First-principles data

* YSc2InN4 (Cmmm, orthorhombic), Ge_{In}, 1 in 6: GGA-PBEsol (remark: doubtful) ΔE_sub 0.46 eV
* Mo3B2 (P4/mbm, tetragonal), Pt_{Mo} (12-fold site), 1 in 18: r²SCAN (remark: doubtful) ΔE_sub 0.03 eV
* Sc3RhPt3 (R-3), Pd substituting for Rh (14-fold site), 1 in 4: r²SCAN+rVV10 ΔE_sub -0.31 eV
* Sc3SiTe2 (C2/m, monoclinic), Se_{Te} (site 2 of 3), 1 in 12: GGA-PBEsol ΔE_sub -0.76 eV
* Zn3N2 (Ia-3, cubic), As_{N} (site 2 of 2), 1 in 16: MS0 (remark: doubtful: it includes the strain energy of another functional's geometry) ΔE_sub 0.73 eV
* In3AsSb2 (P1, triclinic), Ge_{In} (next to 3 As, 2 In and 1 Sb), 1 in 18: SOGGA (remark: doubtful: it includes the strain energy of another functional's geometry) ΔE_sub 0.38 eV
* K3LaBr6 (R-3, rhombohedral), Na_{K} (site 1 of 2), 1 in 12: vdW-DF3-opt2 (remark: doubtful: it includes the strain energy of another functional's geometry) ΔE_sub 0.46 eV
* ordered HfS0.5Se1.5 (P3m1, trigonal), Bi_{Hf} (next to 6 Se), 1 in 8: r²SCAN (remark: doubtful: it includes the strain energy of another functional's geometry) ΔE_sub 4.75 eV
* Ta3V2N5 (P-6m2, hexagonal), C_{N} (site 1 of 3), 1 in 20: GGA-PBEsol ΔE_sub 1.96 eV
* ZrGa2-type TiAl2, Li_{Al} (site 1 of 3), 1 in 24: HSE06 ΔE_sub 0.79 eV
* Gd2ZnO4 (C2/m, monoclinic), Li_{Zn}, 1 in 4: HSE06 ΔE_sub 0.95 eV
* BaTaRuAs2 (I-4m2), Sn substituting for As, 1 in 10: BEEF-vdW (remark: doubtful: it includes the strain energy of another functional's geometry) ΔE_sub 1.42 eV
* InSe (Pmmn, orthorhombic), Sn_{In} (6-fold site), 1 in 12: r²SCAN ΔE_sub 0.38 eV
* Ba3W2O9 (R-3c, rhombohedral), Ga_{W}, 1 in 4: LDA (remark: doubtful: it includes the strain energy of another functional's geometry) ΔE_sub 8.69 eV
* ordered Mg0.375Cd0.25Zn0.375S (Pm, monoclinic), In_{Mg} (site 3 of 3), 1 in 6: GGA-PBEsol ΔE_sub 2.83 eV
* ordered In0.4Ga0.4Al0.2As (I-4m2, tetragonal), Zn_{In}, 1 in 6: HSE06 (remark: doubtful: it includes the strain energy of another functional's geometry) ΔE_sub 0.84 eV
* SrAgCuSi2 (I-4m2, tetragonal), Zn_{Ag}, 1 in 5: HSE06 ΔE_sub -0.36 eV
* Co2Al2Si (P-3m1, trigonal), Cd_{Al}, 1 in 12: r²SCAN+rVV10 ΔE_sub 1.90 eV
* Y3Pt2Ni (P21/m, monoclinic), Sr_{Y} (next to 1 Ni and 6 Pt), 1 in 12: PET-OMat-S (machine-learned potential) ΔE_sub 1.23 eV
* Pd12CuIn3 (P4/mmm, tetragonal), Cd_{In} (site 1 of 2), 1 in 6: GGA-PBEsol ΔE_sub 0.85 eV
* beta-MoSi2 (P6222, hexagonal), Te_{Si}, 1 in 18: PET-MAD-S 1.6 (machine-learned potential) ΔE_sub 3.57 eV
* LiNbO3-type LiTaO3, Ge_{O}, 1 in 24: SevenNet-0 (machine-learned potential) ΔE_sub 8.48 eV
* InGaO3 II, P_{Ga}, 1 in 6: r²SCAN ΔE_sub 3.67 eV
* YMnCrSi2 (I-4m2, tetragonal), La_{Y}, 1 in 5: r²SCAN (remark: doubtful: it includes the strain energy of another functional's geometry) ΔE_sub 0.11 eV